According to DFT (LDA), S replacing O (S$_{O}$) in Nb$_{4}$SrLi$_{3}$O$_{12}$ in #204 (1 in 24) (remark: doubtful: it includes the strain energy of another functional's geometry) has a substitutional energy of 4.54 eV.
According to DFT-PBEsol, a neutral missing Ca atom (v$_{Ca}$) (site 2 of 2) in Ca$_{8}$Sb$_{5}$P in #82 (28-atom cell) has an electronic density of states near the Fermi level (within about 0.4 eV) of 0.364 states/eV per atom.